Calculated properties

reaction Ru(EtCp)* → Ru(cyclo[C(CH2CH2)CHCHCHCH])* + H* on Ru(10-11)
functional: RPBE//rev-vdW-DF2
E_TS − E_IS, with the adsorbed reactant as initial state: 0.81 eV

CH2CHCHCH2O* → CH2CHCHCH2* + O* on Rh(211)
functional: RPBE//rev-vdW-DF2
E_TS − E_IS, with the adsorbed reactant as initial state: 0.77 eV

SiH3N(CH3)2* → SiH2N(CH3)2* + H* on Mo(110)
functional: r2SCAN+rVV10//rev-vdW-DF2
remark: the same calculation in rev-vdW-DF2 missed its lab check; it probably has a faster way to split
E_TS − E_IS, with the adsorbed reactant as initial state: 0.04 eV
transition-state energy referenced to the vapour-phase reactant: -3.30 eV

the reaction Ir(CF3C(O)CC(CF3)O)* → Ir* + CF3C(O)CC(CF3)O* on Ir(111)
functional: rev-vdW-DF2
remark: this method missed its lab check
E_TS − E_IS, with the adsorbed reactant as initial state: 1.01 eV

the reaction Ta(N(CH3)2)5(NH)* → Ta(N(CH3)2)4(NH)* + N(CH3)2* on N-terminated ε-TaN(10-11)
functional: r2SCAN+rVV10//rev-vdW-DF2
remark: the same calculation in rev-vdW-DF2 missed its lab check
E_TS − E_IS, with the adsorbed reactant as initial state: 0.70 eV

splitting of chemisorbed TiI3 into adsorbed TiI2 and an iodine adatom on Si-terminated C54-type TiSi2(111)
functional: rev-vdW-DF2
remark: this method missed its lab check
E_TS − E_IS, with the adsorbed reactant as initial state: 0.30 eV

elementary step CH2CH* + * → CH2* + CH* on Si-terminated Mo3Si(110)
functional: rev-vdW-DF2
remark: this method missed its lab check
E_TS − E_IS, with the adsorbed reactant as initial state: 1.19 eV

elementary step CH2NH2* + * → CHNH2* + H* on TaSi2(10-12) with Si termination
functional: rev-vdW-DF2
remark: this method missed its lab check
E_TS − E_IS, with the adsorbed reactant as initial state: 1.23 eV